Simulation summary

1. hydroxyl-terminated bixbyite Y2O3(111) (3.1 bridging OH nm⁻²) with an additional 3.1 HF nm⁻² adsorbed, lateral cell area of 1.94 nm²: r²SCAN+rVV10 (remark: a rebuilt layer, which a real surface needn't reach) mean atoms-in-molecules (AIM) charge on added F attached to 4 Y and sitting more than 0.6 Å below the highest of them -0.84 e, average d(F–Y) (added F bound to 4 Y, one or more of which sit over 0.6 Å above it) 2.359 Å
2. CH3N(C)CH3* → CH3N(C)CH2* + H* on Al/Co-terminated CoAl(110): r²SCAN+rVV10//rev-vdW-DF2 (remark: not checked against measurements; the slab's lower magnetic state isn't used) reaction energy relative to isolated adsorbed species, without coadsorbate interactions 0.26 eV
3. the 180° domain wall on (11-20) in wurtzite Al0.750Y0.250N, the armchair inversion boundary, one random arrangement of 240 sites: r²SCAN+rVV10 mean bond distance around Al atoms in the domain interior 1.926 Å, mean bond distance around Y atoms in the domain interior 2.230 Å, mean bond length of Al at the wall 1.921 Å, mean bond length of Y at the wall 2.248 Å
4. amorphous gallium zinc oxide with an atomic Ga:Zn ratio of 1:1, O atom (bonded to 2 Ga and 1 Zn; 3.29 Å from the defect) at an O vacancy holding one H (charge -1; as H on metal; the missing O was bonded to 1 Ga and 3 Zn; nearest metals Ga at 1.5 Å, Zn at 1.7 Å, Zn at 1.8 Å, Zn at 2.0 Å and Ga at 3.3 Å): HSE06 on r²SCAN geometries (remark: such values missed their lab check; a learned potential made the glass; metals trap two of the electrons, and in HSE06 such forms are almost never as stable as charge +1) NQCC C_Q for ¹⁷O 5.58 MHz